Computed values

Zn substituting for Pt in filled skutterudite ThPt4Ge12 (1 in 8) was studied in MACE-MPA-0 (machine-learned potential), where its ΔE_sub equals 2.10 eV.
Ag substituting for Ca in CaSO4 (anhydrous calcium sulfate) (I4_1/a) (1 in 8) was studied in hybrid DFT (HSE06) (remark: doubtful: it includes the strain energy of another functional's geometry), where its ΔE_sub equals 8.89 eV.
Within optB88-vdW, As substituting for S in LaSAt (R-3m) (1 in 8) (remark: doubtful: it includes the strain energy of another functional's geometry) is found to have a ΔE_sub of 3.37 eV.
Within SevenNet-0 (machine-learned potential), Li substituting for Zn (next to 1 Pd and 2 Zn) in Ba3Pd2Zn4 (C2/m) (1 in 12) is found to have a ΔE_sub of 0.41 eV.
Au substituting for Ir in Y4RuIr (C2/c) (1 in 4) was studied in DFT (r2SCAN), where its ΔE_sub equals 0.34 eV.
Within DFT (PBEsol), Sb substituting for Co in hcp Co (P63/mmc) (1 in 36) is found to have a ΔE_sub of 0.43 eV.
Bi substituting for As in Mg2Si2P3As (C2) (1 in 8) was studied in DFT (LDA) (remark: doubtful: it includes the strain energy of another functional's geometry), where its ΔE_sub equals 1.24 eV.
In substituting for Pb in PbHg3Te4 (P-43m) (1 in 4) was studied in r2SCAN+SOC (remark: doubtful: it includes the strain energy of another functional's geometry), where its ΔE_sub equals -0.64 eV.
Within rVV10, Se substituting for Te in Zr3Te2 (I4/mmm) (1 in 10) is found to have a ΔE_sub of -0.76 eV.
Fe substituting for Cu in TiCu2Al (P6_3/mmc) (1 in 16) was studied in DFT (r2SCAN), where its ΔE_sub equals 0.34 eV.
Mo substituting for Ta in trirutile Ta2VO6 (1 in 8) was studied in mBEEF (remark: not the ground state; doubtful: it includes the strain energy of another functional's geometry), where its ΔE_sub equals 3.19 eV.
Ir substituting for Pt (next to 6 Al, 2 Ni and 4 Pt) in Pt3NiAl2 (C2/m) (1 in 18) was studied in MACE-MPA-0 (machine-learned potential), where its ΔE_sub equals 0.50 eV.